DFT results

| crystal | space group | theory | result |
|---|---|---|---|
| InGa3N3As | #8 | PBEsol | mean interatomic distance between indium and its 2 nearest neighbouring atoms 2.206 Å; mean interatomic distance between gallium and its 2 nearest neighbouring atoms 1.911 Å |
| In3GaN2As2 | #6 | PBEsol | mean interatomic distance between indium and its 2 nearest neighbouring atoms 2.184 Å; mean interatomic distance between gallium and its 2 nearest neighbouring atoms 2.100 Å |
| Al5In3N4P4 | #8 | PBE | mean interatomic distance between indium and its 2 nearest neighbouring atoms 2.219 Å; mean interatomic distance between aluminum and its 2 nearest neighbouring atoms 1.987 Å |